First-principles data

| Crystal | Symmetry | Case | observed | Method | Remark | Result |
|---|---|---|---|---|---|---|
| GdAsO4 | I41/a | using the GdTaO4 cell parameters | - | DFT-HSE06 | doubtful | directional harmonic mean hole mass ⟨1/mh*⟩⁻¹ 1.980 m₀ |
| SrS3 | Aea2 | (001)-plane biaxial strain: -1.2% | - | DFT (LDA) | - | directional harmonic mean hole mass ⟨1/mh*⟩⁻¹ 0.584 m₀; strain energy Es 1.593 meV/atom; average in-plane stress (tensile positive) -0.922 GPa |
| Cu2ZnGeSe4 | Pmn21 | - | - | rSCAN | doubtful: the gap is so narrow that the bands may be inverted | directional harmonic mean hole mass ⟨1/mh*⟩⁻¹ 0.142 m₀ |
| RbTl2TaSe4 | I-42m | - | - | GAM | - | directional harmonic mean hole mass ⟨1/mh*⟩⁻¹ 1.214 m₀; C11 38.41 GPa; C12 6.22 GPa; C13 7.06 GPa; C33 25.20 GPa |
| C10H4Br4N2 | Cc | - | - | r2SCAN-L | - | directional harmonic mean hole mass ⟨1/mh*⟩⁻¹ 6.289 m₀ |
| SrAsP2 | P-1 | - | - | GLLB-SC | - | directional harmonic mean hole mass ⟨1/mh*⟩⁻¹ 0.550 m₀ |
| Al8AsP3Sb4 | C2 | - | - | DFT-PBEsol | - | directional harmonic mean hole mass ⟨1/mh*⟩⁻¹ 0.273 m₀ |
| GaInO3 | R3m | - | - | DFT-PBEsol | - | directional harmonic mean hole mass ⟨1/mh*⟩⁻¹ 2.267 m₀ |
| CdSiN2 | I-42d | - | - | DFT-PBEsol | - | directional harmonic mean hole mass ⟨1/mh*⟩⁻¹ 0.990 m₀ |
| MgPb2Sn2Te5 | R3m | - | - | mBEEF | - | directional harmonic mean hole mass ⟨1/mh*⟩⁻¹ 0.097 m₀ |
| RbLiCuP | P21/m | - | - | DFT-PBEsol | - | directional harmonic mean hole mass ⟨1/mh*⟩⁻¹ 0.272 m₀ |
| C14H22CuN4 | P-1 | pressure: 0.5 GPa | - | PBEsol+SOC | doubtful | directional harmonic mean hole mass ⟨1/mh*⟩⁻¹ 6.961 m₀ |
| Ti3PtS8 | R-3m | - | - | AK13 | - | directional harmonic mean hole mass ⟨1/mh*⟩⁻¹ 0.409 m₀ |
| Mg2SiGeP2As2 | P1 | ordered P1 structure with 58% unlike-atom pairs | - | DFT-r2SCAN | - | directional harmonic mean hole mass ⟨1/mh*⟩⁻¹ 0.315 m₀; E − E(C2 order, 67% unlike pairs) -0.373 meV/atom |
| LuCuO2 | R-3m | - | - | DFT-PBEsol | doubtful | directional harmonic mean hole mass ⟨1/mh*⟩⁻¹ 1.382 m₀ |
| Ga4Al3InAs6Sb2 | Cm | - | - | DFT-r2SCAN | - | directional harmonic mean hole mass ⟨1/mh*⟩⁻¹ 0.156 m₀ |
| Sr4ZnCdSi4O2S12 | P-4 | - | - | r2SCAN+rVV10 | - | directional harmonic mean hole mass ⟨1/mh*⟩⁻¹ 1.233 m₀ |
| 2H-Si | - | shear strain of +1.5% between the [0001] and [1-100] directions | unstrained Si (Fd-3m): hole mass 0.49 m_e (300 K) | mBJ | - | directional harmonic mean hole mass ⟨1/mh*⟩⁻¹ 0.306 m₀ |
| ordered Ga0.5Al0.5Sb | P3m1 | - | - | r2SCAN+SOC | - | directional harmonic mean hole mass ⟨1/mh*⟩⁻¹ 0.109 m₀ |
| SrPbZn2Cl8 | I-4 | - | - | DFT (LDA) | doubtful | directional harmonic mean hole mass ⟨1/mh*⟩⁻¹ 1.301 m₀ |
| Ca2Cu2ZnO2S2 | I4/mmm | (100)-plane biaxial strain: +3% | - | DFT-r2SCAN | - | directional harmonic mean hole mass ⟨1/mh*⟩⁻¹ 0.714 m₀; strain energy Es 12.04 meV/atom; average in-plane stress (tensile positive) 4.357 GPa |
| C15H10O2 | P-1 | pressure: 1.5 GPa | - | rVV10 | - | directional harmonic mean hole mass ⟨1/mh*⟩⁻¹ 1.768 m₀ |
| MgHfO3 | P4mm | - | - | MS2 | doubtful | directional harmonic mean hole mass ⟨1/mh*⟩⁻¹ 1.753 m₀ |
| Li14P2N6O3 | P-3 | -2.4% biaxial strain in the (0001) plane | - | DFT-PBEsol | doubtful | directional harmonic mean hole mass ⟨1/mh*⟩⁻¹ 2.140 m₀ |
| Ge2Bi2Se5 | - | two-dimensional structure | - | DFT-HSE06 | doubtful | directional harmonic mean hole mass ⟨1/mh*⟩⁻¹ 1.031 m₀ |
| MgV2O5 | Cmcm | pressure: 3 GPa | - | DFT-PBEsol | - | directional harmonic mean hole mass ⟨1/mh*⟩⁻¹ 4.505 m₀ |
| HfZrSeO5 | Pm | - | - | rev-vdW-DF2 | doubtful | directional harmonic mean hole mass ⟨1/mh*⟩⁻¹ 0.615 m₀ |
| NaLiGaSbS4 | P2/m | - | - | DFT-r2SCAN | - | directional harmonic mean hole mass ⟨1/mh*⟩⁻¹ 0.535 m₀ |
| LaAgTiO4 | P4/nmm | - | - | DFT-PBEsol | - | directional harmonic mean hole mass ⟨1/mh*⟩⁻¹ 1.333 m₀ |
| Xe | Fm-3m | - | - | r2SCAN+D3(BJ) | doubtful | directional harmonic mean hole mass ⟨1/mh*⟩⁻¹ 1.521 m₀ |
| Na3LuCl6 | R-3 | - | - | DFT-PBEsol | - | directional harmonic mean hole mass ⟨1/mh*⟩⁻¹ 1.109 m₀; modulus of rigidity (Hill average) 9.94 GPa; Hill-averaged Young's modulus 26.02 GPa; C11 32.51 GPa; C12 15.34 GPa |
| MgCd2HgS4 | P3m1 | - | - | DFT (LDA) | - | directional harmonic mean hole mass ⟨1/mh*⟩⁻¹ 0.302 m₀ |